DFT results

crystal	symmetry	case	method	remark	Seebeck coefficient α for a doping density of 1e+18/cm³ at 300 K [μV K⁻¹]	Seebeck coefficient α for a doping density of 1e+19/cm³ at 300 K [μV K⁻¹]	Seebeck coefficient α for a doping density of 1e+20/cm³ at 300 K [μV K⁻¹]	Seebeck coefficient α for a doping density of 1e+21/cm³ at 300 K [μV K⁻¹]
orthorhombic CaIrIn4	Pmma	hole transport	r2SCAN + spin-orbit coupling	The undoped crystal's own electrons and holes change the coefficient by 10 μV/K or more up to 10²¹ per cm³ at 300 K, up to 10²¹ at 600 K and up to 10²¹ at 900 K, and the second set's often at heavier doping and lower temperature too. Those values, of which some even have their sign reversed, hang on the overlap, and on giving electrons and holes the same relaxation time. HSE06 gives these bands no gap	0	0	0	-1